Computed values

compound, space group, case, functional, surface energy [J/m2]
Cu3Mn, "I4/mmm, No. 139", (116) facet, DFT (r2SCAN), 1.68
Be2BCON3, "P1, No. 1", (001) facet, r2SCAN+rVV10, 0.20